First-principles data

PBEsol on HSE06 geometries predicts that a pair made of the oxygen interstitial and indium at a substitutional site in Si (charge 0, spin 1/2, about Cs symmetry, nucleus: Si with 4 Si at 2.35 to 2.37 Å, 3.73 Å from the atom with the most spin, mean of 2 alike) (remark: the isotropic part lacks core polarization) has an isotropic HFCC of ²⁹Si of -15.0 MHz and a ²⁹Si anisotropic hyperfine parameter b (with A∥ = a + 2b) of -4.11 MHz. r²SCAN on HSE06 geometries predicts that a pair made of a vacancy on the silicon sublattice and an arsenic dopant on a silicon site in 4H-SiC (4H polytype, charge -1, spin 1, on the quasi-cubic site of Si and the quasi-cubic site of Si, about C1 symmetry, nucleus: Si with 4 C at 1.83 to 1.90 Å, 4.92 Å from the atom with the most spin) (remark: the isotropic part lacks core polarization) has an isotropic HFCC of ²⁹Si of 16.2 MHz and a ²⁹Si anisotropic hyperfine parameter b (with A∥ = a + 2b) of 0.19 MHz. DD-PBE0 on HSE06 geometries gives Sc on Si's site in alpha-quartz SiO2 (P3221) (charge +1, spin 1, about C1 symmetry, nucleus: Si with 4 O at 1.61 to 1.66 Å, 1.66 Å from the atom with the most spin) (remark: a lower, rearranged state exists; the isotropic part lacks core polarization) an isotropic HFCC of ²⁹Si of 20.2 MHz and a ²⁹Si anisotropic hyperfine parameter b (with A∥ = a + 2b) of 0.53 MHz. DD-PBE0 on HSE06 geometries gives a titanium dopant on a silicon site in β-Si3N4 (P63/m) (charge -2, spin 1, about Cs symmetry, nucleus: Si with 4 N at 1.65 to 1.77 Å, 2.82 Å from the atom with the most spin) (remark: the isotropic part lacks core polarization) an isotropic HFCC of ²⁹Si of -8.29 MHz and a ²⁹Si anisotropic hyperfine parameter b (with A∥ = a + 2b) of -0.54 MHz. r²SCAN on HSE06 geometries predicts that the copper interstitial in zincblende Si0.5Ge0.5 (an ordered alloy, charge 0, spin 1/2, about Td symmetry, nucleus: Si with 4 Ge at 2.40 Å, 7.21 Å from the atom with the most spin, mean of 4 alike) (remark: probably depends on the cell's size; rough, as it's sensitive to the k-mesh; the isotropic part lacks core polarization) has an isotropic HFCC of ²⁹Si of -9.11 MHz and a ²⁹Si anisotropic hyperfine parameter b (with A∥ = a + 2b) of -0.10 MHz. HSE06 predicts that a pair made of a vacancy on the oxygen sublattice and a boron dopant on a silicon site in sinoite (Si2N2O) (charge 0, spin 1/2, about C1 symmetry, nucleus: Si with 3 N at 1.73 to 1.74 Å, with the most spin) (remark: the isotropic part lacks core polarization) has an isotropic HFCC of ²⁹Si of -868 MHz and a ²⁹Si anisotropic hyperfine parameter b (with A∥ = a + 2b) of -58.1 MHz.